Calculated properties

Within r²SCAN, AuGa (space group P4/nmm) (remark: doubtful) is found to have a mean Fermi velocity of 9.071 10⁵ m/s. Within GGA-PBEsol, TiPtRuNb (space group P4mm) is found to have a mean Fermi velocity of 3.495 10⁵ m/s, a shear modulus (Hill average) of 80.16 GPa, a Young's modulus (Hill average) of 215.8 GPa, an elastic constant C11 of 358.7 GPa, an elastic constant C12 of 144.9 GPa and an elastic constant C13 of 189.6 GPa. hcp magnesium (space group P6₃/mmc) was studied in DFT-LDA (remark: doubtful), where its mean Fermi velocity equals 9.388 10⁵ m/s. TaN (space group P63/mmc) was studied in GGA-PBE (remark: doubtful), where its mean Fermi velocity equals 4.647 10⁵ m/s. NiAs-type titanium arsenide (space group P6₃/mmc) was studied in DFT-LDA (remark: doubtful), where its mean Fermi velocity equals 2.789 10⁵ m/s. B2 CaPd was studied in GGA-PBEsol (remark: doubtful), where its mean Fermi velocity equals 4.528 10⁵ m/s. Within r²SCAN, hcp La (space group P63/mmc) (remark: doubtful) is found to have a mean Fermi velocity of 3.134 10⁵ m/s. Within RPBE, CsCl-type AlIr is found to have a mean Fermi velocity of 3.811 10⁵ m/s, a shear modulus (Hill average) of 91.89 GPa, a Young's modulus (Hill average) of 242.9 GPa, an elastic constant C11 of 299.7 GPa, an elastic constant C12 of 190.9 GPa and an elastic constant C44 of 130.6 GPa. Within GGA-PBEsol, Al₂CuIr (space group P6̄m2) (at the lattice parameters of AgCuAl₂) (remark: doubtful) is found to have a mean Fermi velocity of 4.974 10⁵ m/s. Within DFT-LDA, D022 vanadium trialuminide (-0.8% [110] uniaxial strain) is found to have a mean Fermi velocity of 2.122 10⁵ m/s. Ti2CuGa (space group P4/mmm) was studied in vdW-DF (remark: doubtful), where its mean Fermi velocity equals 2.500 10⁵ m/s. AuAg2In (space group P3m1) was studied in PW91 (remark: doubtful), where its mean Fermi velocity equals 11.67 10⁵ m/s. Within GGA-PBEsol, yttrium dicarbide (space group P6/mmm) (remark: doubtful) is found to have a mean Fermi velocity of 6.307 10⁵ m/s. Within DFT-LDA, Ni3Si (space group Pm-3m) (-2.4% uniaxial strain along [110]) is found to have a mean Fermi velocity of 1.741 10⁵ m/s. L21 AlRu₂Ti (at the lattice parameters of WRu₂Al) was studied in r²SCAN, where its mean Fermi velocity equals 3.401 10⁵ m/s. MoNbTa (space group P3m1) was studied in optB88-vdW (remark: doubtful), where its mean Fermi velocity equals 4.884 10⁵ m/s. Within WC, LiGa2Ge (space group Fm-3m) (remark: doubtful) is found to have a mean Fermi velocity of 6.860 10⁵ m/s. Within MS2, fcc silver is found to have a mean Fermi velocity of 14.21 10⁵ m/s. Within GGA-PBEsol, MoWGe (space group P3m1) is found to have a mean Fermi velocity of 3.026 10⁵ m/s, a Drude plasma energy (mean over directions) of 3.978 eV, a Drude plasma energy (in the basal plane) of 4.300 eV, a Drude plasma energy (along c) of 3.238 eV, a resistivity times mean free path, ρλ (mean over directions) of 12.66 10⁻¹⁶ Ω m² and a resistivity times mean free path, ρλ (in the basal plane) of 10.76 10⁻¹⁶ Ω m². Within WC, LiAu (space group P6₃/mmc) (remark: doubtful) is found to have a mean Fermi velocity of 7.915 10⁵ m/s. Au₃Cu (space group Pm3̄m) (at the lattice parameters of LiAu₃) was studied in GGA-PBEsol, where its mean Fermi velocity equals 8.267 10⁵ m/s, its shear modulus (Hill average) equals 34.60 GPa, its Young's modulus (Hill average) equals 97.10 GPa, its elastic constant C11 equals 195.4 GPa, its elastic constant C12 equals 152.5 GPa and its elastic constant C44 equals 47.72 GPa. hexagonal close-packed titanium (under biaxial strain of -3.6% in the (0001) plane) was studied in r²SCAN (remark: doubtful), where its mean Fermi velocity equals 2.858 10⁵ m/s. AsAlNSb (space group R3m) (on the lattice of InAlNSb) was studied in r2SCAN+SOC (remark: doubtful), where its mean Fermi velocity equals 5.717 10⁵ m/s. L10 PdAu (space group P4/mmm) was studied in rVV10, where its mean Fermi velocity equals 4.753 10⁵ m/s, its Drude plasma energy (mean over directions) equals 6.092 eV, its Drude plasma energy (in the basal plane) equals 6.255 eV, its Drude plasma energy (along c) equals 5.753 eV, its resistivity times mean free path, ρλ (mean over directions) equals 10.01 10⁻¹⁶ Ω m² and its resistivity times mean free path, ρλ (in the basal plane) equals 8.971 10⁻¹⁶ Ω m².